{"formula": "W5Si3 (pentatungsten trisilicide)", "sg": "I4/mcm", "case": "dilute solid solution of arsenic", "xc": "r²SCAN", "remark": "it replaces Si; with a chemical potential of -0.47 eV for the replaced atom", "heat of solution from its element [eV]": 1.08}
{"formula": "tetragonal iron disilicide", "case": "dilute solid solution of magnesium", "xc": "r²SCAN", "remark": "it replaces Si; with a chemical potential of -0.09 eV for the replaced atom", "heat of solution from its element [eV]": 0.62}
{"formula": "C38-type manganese aluminum germanide", "case": "dilute solid solution of arsenic", "xc": "r²SCAN", "remark": "it replaces Ge; with a chemical potential of 0.0 eV for the replaced atom", "heat of solution from its element [eV]": -0.09}
{"formula": "epsilon-Fe2N-type ditungsten carbide", "case": "dilute Zr_W defect", "xc": "r²SCAN", "remark": "with a chemical potential of 0.0 eV for the replaced atom", "heat of solution from its element [eV]": -1.34}
{"formula": "lanthanum nickel boride La3Ni13B2", "sg": "P6/mmm", "case": "dilute solid solution of copper", "xc": "r²SCAN", "remark": "it replaces Ni; with a chemical potential of -0.13 eV for the replaced atom", "heat of solution from its element [eV]": -0.17}
{"formula": "AlB2-type zirconium diboride", "case": "dilute Hf_Zr defect", "xc": "r²SCAN", "remark": "with a chemical potential of -3.19 eV for the replaced atom", "heat of solution from its element [eV]": -3.20}
{"formula": "D023-Ga3Zr", "sg": "I4/mmm", "case": "dilute solid solution of selenium", "xc": "r²SCAN", "remark": "it replaces Ga; with a chemical potential of -0.16 eV for the replaced atom", "heat of solution from its element [eV]": 0.56}
{"formula": "lutetium platinum silicide LuPt2Si", "sg": "Pnma", "case": "dilute solid solution of arsenic", "xc": "r²SCAN", "remark": "it replaces Si; with a chemical potential of -1.17 eV for the replaced atom", "heat of solution from its element [eV]": -0.26}
{"formula": "MoN (molybdenum mononitride)", "sg": "P63/mmc", "case": "dilute solid solution of copper", "xc": "r²SCAN", "remark": "it replaces Mo; with a chemical potential of 0.0 eV for the replaced atom", "heat of solution from its element [eV]": 1.07}
{"formula": "TaFe2", "sg": "P63/mmc", "case": "dilute Mn solute", "xc": "r²SCAN", "remark": "it replaces Ta; with a chemical potential of -0.25 eV for the replaced atom", "heat of solution from its element [eV]": -0.35}
{"formula": "Y-Mg-Ru compound Y3Mg7Ru", "sg": "P63/mmc", "case": "dilute solid solution of silicon", "xc": "r²SCAN", "remark": "it replaces Ru; with a chemical potential of -0.75 eV for the replaced atom", "heat of solution from its element [eV]": -0.93}
{"formula": "La-Ir compound La5Ir2", "sg": "C2/c", "case": "dilute solid solution of copper", "xc": "r²SCAN", "remark": "it replaces Ir; with a chemical potential of -2.08 eV for the replaced atom", "heat of solution from its element [eV]": -0.28}
{"formula": "vanadium germanide V5Ge3", "sg": "I4/mcm", "case": "dilute solid solution of arsenic", "xc": "r²SCAN", "remark": "it replaces Ge; with a chemical potential of -0.61 eV for the replaced atom", "heat of solution from its element [eV]": -1.04}
{"formula": "Pd (palladium)", "sg": "Fm-3m", "case": "dilute solid solution of gallium", "xc": "r²SCAN", "remark": "it replaces Pd", "heat of solution from its element [eV]": -1.98, "heat of solution at saturation [eV]": 0.13, "change of volume [Å³ per solute atom]": -1.8}
{"formula": "orthorhombic MnCoSi", "sg": "Pnma", "case": "dilute P solute", "xc": "r²SCAN", "remark": "it replaces Si; with a chemical potential of -0.52 eV for the replaced atom", "heat of solution from its element [eV]": -0.91}
{"formula": "C40 tantalum disilicide", "sg": "P6222", "case": "dilute solid solution of chromium", "xc": "r²SCAN", "remark": "it replaces Ta; with a chemical potential of -1.38 eV for the replaced atom", "heat of solution from its element [eV]": -0.06}
{"formula": "orthorhombic palladium diselenide", "case": "dilute solid solution of copper", "xc": "r2SCAN+rVV10", "remark": "it replaces Pd; with a chemical potential of -0.94 eV for the replaced atom", "heat of solution from its element [eV]": -0.15}
{"formula": "L12 scandium trialuminide", "sg": "Pm-3m", "case": "dilute solid solution of zirconium", "xc": "r²SCAN", "remark": "it replaces Sc; with a chemical potential of -1.92 eV for the replaced atom", "heat of solution from its element [eV]": -2.11}
{"formula": "hexagonal tungsten carbide", "sg": "P-6m2", "case": "dilute solid solution of manganese", "xc": "r²SCAN", "remark": "it replaces W; with a chemical potential of -0.35 eV for the replaced atom", "heat of solution from its element [eV]": 1.26}
{"formula": "Zr2Co2In", "sg": "P4/mbm", "case": "dilute Sn solute", "xc": "r²SCAN", "remark": "it replaces In; with a chemical potential of -0.47 eV for the replaced atom", "heat of solution from its element [eV]": -0.82}
{"formula": "H-phase AlTi2N", "case": "dilute solid solution of tin", "xc": "r²SCAN", "remark": "it replaces Al; with a chemical potential of -0.78 eV for the replaced atom", "heat of solution from its element [eV]": -0.63}
{"formula": "rock salt titanium nitride", "case": "dilute solid solution of gallium", "xc": "r²SCAN", "remark": "it replaces Ti; with a chemical potential of -2.86 eV for the replaced atom", "heat of solution from its element [eV]": 1.47}
{"formula": "AlFe2B2 MAB phase", "case": "dilute O_B defect", "xc": "r²SCAN", "remark": "with a chemical potential of -0.44 eV for the replaced atom", "heat of solution from its element [eV]": 0.46}
{"formula": "La3Ir3O11", "sg": "Pn-3", "case": "dilute Co solute", "xc": "r²SCAN", "remark": "it replaces Ir; with a chemical potential of -0.71 eV for the replaced atom", "heat of solution from its element [eV]": -1.44}